Computed values

Crystal & Symmetry & Case & Functional & Remark & Unrelaxed E_sep (opening δ = 0.25 Å) [J m-2] & Unrelaxed E_sep (opening δ = 0.45 Å) [J m-2] & Unrelaxed E_sep (opening δ = 0.65 Å) [J m-2] & Unrelaxed E_sep (opening δ = 0.9 Å) [J m-2] & Unrelaxed E_sep (opening δ = 1.4 Å) [J m-2] & Unrelaxed E_sep (opening δ = 2.2 Å) [J m-2] \\
\hline
Cu & Fm-3m & (111) cleavage through a layer of interstitial H, hydrogen sheet concentration 2.01/nm², equivalent to 1 in every 9 primitive planar cells, neutral supercell, split at an interlayer distance of 2.06 Å & r2SCAN & - & 0.264 & 0.664 & 1.081 & 1.542 & 2.193 & 2.692 \\
Mo & Im-3m & cleavage along a (100) plane doped with La at Mo sites, lanthanum sheet concentration 2.52/nm², equivalent to 1 in every 4 primitive planar cells, neutral supercell, split at an interlayer distance of 1.58 Å & r2SCAN & r2SCAN probably overstates the clean faces' magnetism & 0.358 & 0.922 & 1.567 & 2.366 & 3.669 & 4.933 \\